Ge₂Sb₄SeTe₇ in P1; optB88-vdW; calculated largest gap near E_F: 0.325 eV; calculated HOMO-LUMO gap: 0.325 eV
Cu₂CoRu in P3m1; GGA-PBEsol; density of electronic states g(E) within roughly 0.2 eV on either side of the Fermi level: 0.953 states/eV per atom; average electron speed at the Fermi level: 3.172 10⁵ m/s; spin polarization around the Fermi energy: -18.74 %; largest atomic spin magnetic moment: 1.177 μB
VOCl in Pmmn, 2D sheet, 1 layer; RPBE; electron work function: 5.15 eV
HfNbS4 in P2/m; LDA; density of electronic states g(E) within roughly 0.2 eV on either side of the Fermi level: 0.378 states/eV per atom
CSi₃ in R3m; GGA-PBE (remark: doubtful: it includes the strain energy of another functional's geometry); formation enthalpy: 0.30 eV atom⁻¹
ScVSiGe in Pmc21; PET-OMAD-S (machine-learned potential); Voigt–Reuss–Hill shear modulus: 74.06 GPa; aggregate Young's modulus Y (VRH): 186.2 GPa
Ga₄Sc₁₂CN₁₅ in R3m; r²SCAN; unit cell dimension a: 6.331 angstrom; c-axis lattice parameter: 30.31 angstrom
fcc Ru, neutral interstitial C atom, 27-atom cell, from the pure elements; LDA; formation energy: 0.38 eV
Al₃Ga₂Sb₅ in Cm, (112̄0) slab, 4.3 Å film; GGA-PBEsol; γ_surf: 0.51 J/m²
Ga₂YN₃ in P3m1, neutral Y vacancy, 24-atom cell; GGA-PBEsol; calculated largest gap near E_F: 0.585 eV; calculated HOMO-LUMO gap: 0.585 eV
Zn₃MgGe₄O₁₂ in C2; rigid-ion Morse (force field); bulk modulus B_0: 43 GPa
KNaMn2Fe2As4 in Cmm2; GGA-PBE; magnetic moment: 0.62 μ_B/atom
Rb2PtC2 in P-3m1; GGA-PBEsol; maximum phonon frequency at Γ (simulation cell): 1810 cm⁻¹
CdZnSe2 in P3m1, (11-20) surface, 6.2 Å film; r²SCAN+D3(BJ)-ATM (remark: doubtful: it includes the strain energy of another functional's geometry); γ_surf: 0.43 J/m²
SnOS in P2₁3, (0 0 1) slab, 11.5 Å film; HSE06@PBE; ionization potential: 7.00 eV
CoFe in Cmmm, (0 1 0) slab, 12.1 Å film; GGA-PBE; average nearest-neighbour interatomic distance: 2.426 angstrom; film thickness measured between the outermost atomic centers: 10.19 angstrom; smallest interatomic separation: 2.380 angstrom
MnNaP in P4/nmm, (1 0 0) slab, 3.8 Å film; PET-OMat-S (machine-learned potential); γ_surf: 0.87 J/m²
Zn₂Cd₂SiGeS₈ in C2/m; PET-MAD-S 1.6+D3(BJ) (machine-learned potential); transverse elastic wave velocity in the polycrystal: 2.473 km/s; Debye temperature derived from elastic moduli: 307.9 K
Al₃Li in I4/mmm, (1 0 0) slab, 6.1 Å film; PW91 (remark: doubtful: it includes the strain energy of another functional's geometry); γ_surf: 0.86 J/m²
Ga3PAsSb in Imm2, neutral Sb interstitial, 30-atom cell, from the pure elements; GGA-PBEsol; formation energy: 2.92 eV
TiCd in P4/nmm, (100) surface, 4.3 Å film; r²SCAN; calculated E_g: 0.00 eV
α-cristobalite-like CO₂, (1 0 0) slab, 8.2 Å film; LDA (remark: doubtful: it includes the strain energy of another functional's geometry); γ_surf: 0.43 J/m²
corundum-type In₂S₃; GGA-PBEsol (remark: doubtful: it includes the strain energy of another functional's geometry); formation enthalpy: -0.64 eV atom⁻¹; vs observed: In2S3 (SOL-A): formation enthalpy -85 kcal/mol (298 K)
Ru₃Fe in P6₃/mmc, (0001) slab, 8.3 Å film; RPBE (remark: doubtful); electron work function: 4.67 eV